DFT results

Crystal  System  Functional  Remark  Result
carbon-doped oxide (SiCOH) with one CH3 for every three Si (amorphous Si30C10O55H30 model)  one HCl molecule, diffusion bottleneck in a single cell, its center 1.13 Å from the closest atom of the guest-free glass, closest contact d(H–O) = 1.73 Å  r2SCAN on r2SCAN+rVV10 geometries  not checked against measurements; the glass is a bond-switching model; the top is approximate, as no saddle converged  percolation barrier for permeation through the glass, measured from the free gas 0.64 eV; diffusion energy barrier ΔE_diff (top of the easiest pathway through the glass, with the lowest-energy site as zero) 0.86 eV
Be-doped wurtzite ZnO with Be on 8.33% of cation sites  fully relaxed, single Zn44Be4O48 SQS  HSE06 hybrid DFT  the same calculation in r2SCAN+rVV10 missed its lab check  in-plane optical dielectric constant (perpendicular to c) 3.66; ε∞ parallel to c 3.73